Computed values

- Nb2W3C2N3 (space group P-6m2): OFR2 average DOS within approximately ±0.2 eV of the Fermi level 0.251 states/eV per atom
- InBi (space group P4/nmm): PBEsol average DOS within approximately ±0.2 eV of the Fermi level 0.269 states/eV per atom, Fermi velocity averaged over the Fermi surface 6.649 10⁵ m/s
- BaAg2Sn3 (space group P6/mmm): vdW-DF3-opt1 (remark: doubtful) average DOS within approximately ±0.2 eV of the Fermi level 0.417 states/eV per atom
- ZrNb2W3 (space group P4/mmm), on the lattice of MoNb2W3: SCAN+rVV10 average DOS within approximately ±0.2 eV of the Fermi level 0.870 states/eV per atom